Simulation summary

With r2SCAN, we obtain for Cs₂Mo₂O₅(HAsO₄)₂·H₂O (P1̄) a minimum hydrogen–oxygen bond distance d_min of 0.97 Å, a minimum arsenic–oxygen bond distance d_min of 1.66 Å, a minimum molybdenum–oxygen bond distance d_min of 1.70 Å and a minimum cesium–oxygen bond distance d_min of 3.02 Å.